- gaseous Ru(acac)2(cod)⁻, doublet, anion of: bis(acetylacetonato)(1,5-cyclooctadiene)ruthenium: ωB97X-D3(BJ) shortest Ru-O distance (center to ligand) 2.158 Å, longest Ru-O distance (center to ligand) 2.479 Å, shortest Ru-C distance (center to ligand) 2.068 Å, longest Ru-C distance (center to ligand) 2.086 Å, smallest O-Ru-O angle 77 degrees, largest O-Ru-O angle 144 degrees